Computed values

| compound | symmetry | theory | result |
|---|---|---|---|
| MgHgZnS3 | Imm2 | DFT-r2SCAN | unit-cell parameter a 3.984 Å; b-axis length 3.995 Å; lattice parameter c 17.06 Å; theoretical density 4.728 g cm⁻³; mean distance to the closest neighbouring atom 2.416 Å |
| MgHfO<sub>3</sub> | Cmcm, No. 63 | MACE-MPA-0 (machine-learned potential) | cell volume per atom 11.3 Å^3/atom |